| formula | space group | method | volume [Å³ per atom] |
|---|---|---|---|
| GeNbRu | Pnma | r²SCAN | 15.5 |
| FOV | Pna2_1 | r²SCAN | 10.7 |
| FNaO4Sr4 | I4/m | HSEsol | 16.2 |
| CsAsS2 | Cc | r²SCAN | 35.2 |
| BaThI6 | Pmma | r²SCAN | 42.6 |
| BLi6N3 | R-3 | r²SCAN | 8.8 |
| TlNiCl3 | P63/mmc | r2SCAN+U+rVV10 | 23.2 |
| Cl4O3S2 | P-1 | r2SCAN+D4 | 22.4 |
| CaF6Si | R-3 | GGA-PBE | 15.4 |
| Cs2NbO6Sb | C2/m | r²SCAN | 17.8 |
| Dy6O8(O2) | C2/m | r²SCAN | 13.2 |
| CrLuSe3 | Cmcm | r²SCAN | 20.9 |